Simulation summary

r²SCAN predicts that an O atom (bonded to 2 In and 2 Ga at 1.89 to 2.63 Å) in reduced-density amorphous InGaZnO<sub>4</sub> (ρ = 5.24 g cm⁻³) (defect-free, quenched sample 4) (remark: such values missed their lab check; a learned potential made the glass) has a quadrupole coupling C_Q of ¹⁷O of 2.54 MHz and a field-gradient asymmetry η of 0.67.